Task: estimate the HSE06 result for HfZrSi2S2 in Imma (remark: doubtful: it includes the strain energy of another functional's geometry).
Answer: ΔE_mix vs. P4/nmm ZrSiS and P4/nmm HfSiS 0.496 meV/atom